{"compound": "MnRb2S2", "space_group": "Ibam", "method": "r2SCAN+rVV10", "hole mass (along c) [m_e]": 3.3, "hole mass (along b) [m_e]": 16, "hole mass (along a) [m_e]": 24}
{"compound": "C24H18Cu2I2N4O3", "space_group": "C2", "method": "r2SCAN+rVV10", "hole mass (along b) [m_e]": 0.52}
{"compound": "Rb2Ce(BO3)2", "space_group": "R-3m", "method": "r²SCAN", "hole mass (in the ab plane) [m_e]": 1.6, "hole mass (along c) [m_e]": 48}
{"compound": "ZnTlKBr4", "space_group": "P21/m", "method": "r2SCAN+rVV10", "hole mass (at 11° from a) [m_e]": 1.4, "hole mass (at 11° from the normal to the ab plane) [m_e]": 2.3, "hole mass (along b) [m_e]": 2.4}
{"compound": "CrK5O4F2", "space_group": "Amm2", "method": "r2SCAN+U", "hole mass (along b) [m_e]": 14, "hole mass (along c) [m_e]": 15}
{"compound": "C5H5AgClN3O3", "space_group": "P21212", "method": "r2SCAN+rVV10", "hole mass (along b) [m_e]": 15, "hole mass (along c) [m_e]": 24, "hole mass (along a) [m_e]": 36}
{"compound": "C12H14CoLiN10O2", "space_group": "C2/c", "method": "r2SCAN+rVV10", "hole mass (at 14° from the normal to the bc plane) [m_e]": 7.1, "hole mass (along b) [m_e]": 8.2, "hole mass (at 14° from c) [m_e]": 18}
{"compound": "Tl2HBr3", "space_group": "C2/c", "method": "r2SCAN+rVV10", "hole mass (at 8° from the normal to the ab plane) [m_e]": 0.41, "hole mass (along b) [m_e]": 0.63, "hole mass (at 8° from a) [m_e]": 0.96}
{"compound": "SnGaLiO4", "space_group": "Imma", "method": "r²SCAN", "hole mass (along b) [m_e]": 0.66}
{"compound": "Cu2Ca5N4", "space_group": "P4/ncc", "method": "r²SCAN", "hole mass (in the ab plane) [m_e]": 14, "hole mass (along c) [m_e]": 3.5}
{"compound": "K2TlPaF8", "space_group": "I-4m2", "method": "r²SCAN", "hole mass (in the ab plane) [m_e]": 2.7}
{"compound": "Ba3Sc2AmO9", "space_group": "P-3m1", "method": "r²SCAN", "hole mass (in the ab plane) [m_e]": 2.5, "hole mass (along c) [m_e]": 4.4}